First-principles data

crystal	space group	system	theory	result
cubic ZrHf3O	Pm-3m, cubic	N_O, substituted fraction x = 1/8	DFT (r2SCAN)	lattice constant a 4.509 Å; mean distance from the doped site to its 6 nearest neighbours 2.231 Å; change in volume per atom 0.017 %
orthorhombic ordered Cd0.75Hg0.25Se	Pmn2_1, orthorhombic	Ga_Hg, substituted fraction x = 1/4	DFT (r2SCAN)	lattice constant a 8.680 Å; lattice constant b 7.512 Å; lattice constant c 7.105 Å; mean distance from the doped site to its 4 nearest neighbours 2.467 Å; change in volume per atom -0.287 %